{"formula": "amorphous gallium zinc oxide with an atomic Ga:Zn ratio of 1:1", "case": "O atom (neighbours Ga at 1.84 Å (which has 4 O), Ga at 1.86 Å (4 O), Zn at 2.02 Å (4 O)), sample 2, generated by quenching, no defect introduced", "xc": "DFT (r2SCAN)", "remark": "not checked against measurements; a learned potential made the glass", "initial-state O 1s binding-energy shift (relative to its element's mean in the defect-free film) [eV]": 0.13}
{"formula": "hydroxylated monoclinic ZrO₂ (1̄11) surface with a bridging OH density of 4.5 nm⁻²", "case": "reaction O-H* + HfCl4 → O-HfCl3* + HCl at a full inhibitor layer of butanethiol (bound by BuSH + OH* → C4H9S* + H2O; 3.0 per nm²), A = 1.33 nm², P = 10 Pa", "xc": "transition-state theory on optB88-vdW//r²SCAN+rVV10", "remark": "not checked against measurements; from a constrained structure, not a true saddle; the products lie above the transition state; with estimated vibrations", "Arrhenius activation energy of the reaction from the adsorbed state (250 °C) [eV]": 1.14, "log10 of the rate constant of the reaction from the adsorbed state in s⁻¹ (250 °C)": 2.1, "log10 of the reaction probability per collision (250 °C)": 0.0}